Computed values

Crystal, Theory, Remark, Reaction barrier measured from the adsorbed reactant [eV]
"H-transfer step from adsorbed CH₂OH to the Ru(101̄1) surface, CH₂OH* → CHOH* + H*", rev-vdW-DF2, this method missed its lab check, 0.34
"F-transfer step from adsorbed MoF₂ to the Mo(111) surface, MoF₂* → MoF* + F*", optB88-vdW//rev-vdW-DF2, the same calculation in rev-vdW-DF2 missed its lab check, 0.28